| formula | symmetry | case | functional | remark | result | experiment |
|---|---|---|---|---|---|---|
| Cu4SiCS6 | No. 5 | - | optB88-vdW | doubtful | m_e* 0.88 m_e | - |
| ZrHf2N2 | No. 160 | - | DFT (PBE) | - | formation energy per atom -1.45 eV per atom | - |
| Al7Cu3Co4 | No. 156 | +1.6% strain along [11-20], no Poisson relaxation | EAM (force field) | doubtful: it relaxed to a cell whose proportions differ from the given one's by over 8% | elastic strain energy 1.451 meV atom⁻¹; uniaxial stress (tension positive) 2.078 GPa | - |
| IrRu | No. 221 | - | r2SCAN+rVV10 | - | magnetic moment per atom 1.15 Bohr magnetons per atom | - |
| Ga2Ce | No. 191 | - | DFT (PBEsol) | doubtful | c-axis lattice parameter 4.081 Å | a = 4.32, c = 4.34 Å (AlB2 type) |
| MoZrSiGe | No. 123 | - | DFT (PBEsol) | - | V/N 16.0 Å^3/atom | - |
| LiMgC12 | P6/mmm | - | PET-MAD-S 1.6 (machine-learned potential) | - | V/N 8.6 Å^3/atom | - |
| ordered Ba0.5Sr0.5ZrO3 | No. 123 | +2.4% strain along [001], no Poisson relaxation | MACE-MPA-0+D3(BJ) (machine-learned potential) | - | elastic strain energy 7.786 meV atom⁻¹; uniaxial stress (tension positive) 6.694 GPa | - |